{"compound": "CuHfNaSe₃", "space_group": "Pnma, No. 62", "method": "DFT (r2SCAN)", "heat of formation [eV/atom]": -1.23}
{"compound": "AgClO₃Se", "space_group": "P1̄, No. 2", "method": "r2SCAN+rVV10", "heat of formation [eV/atom]": -0.53}
{"compound": "Se₄Te", "space_group": "Cc, No. 9", "method": "r2SCAN+rVV10", "heat of formation [eV/atom]": 0.11}
{"compound": "trisodium trithioarsenite (Na₃AsS₃)", "space_group": "P2₁3, No. 198", "method": "DFT (r2SCAN)", "heat of formation [eV/atom]": -1.03}
{"compound": "Hg3In", "space_group": "C222", "method": "r2SCAN+rVV10", "heat of formation [eV/atom]": 0.00}
{"compound": "Zn2In2O5", "space_group": "R3m", "method": "DFT (r2SCAN)", "heat of formation [eV/atom]": -1.66}
{"compound": "Ho₂InRh₃", "space_group": "P3̄m1, No. 164", "method": "DFT (r2SCAN)", "heat of formation [eV/atom]": -0.89}
{"compound": "AcNiSn", "space_group": "Pnma, No. 62", "method": "DFT (r2SCAN)", "heat of formation [eV/atom]": -0.53}
{"compound": "GeNiSb", "space_group": "P2₁/c, No. 14", "method": "r2SCAN+rVV10", "heat of formation [eV/atom]": -0.16}
{"compound": "MoSi15F64", "space_group": "P-43m", "method": "rev-vdW-DF2", "heat of formation [eV/atom]": -3.13}
{"compound": "Al₃Ba₃N₅", "space_group": "P1̄, No. 2", "method": "r2SCAN+rVV10", "heat of formation [eV/atom]": -1.24}
{"compound": "Se₄V₃", "space_group": "C2/m, No. 12", "method": "r2SCAN+rVV10", "heat of formation [eV/atom]": -1.05}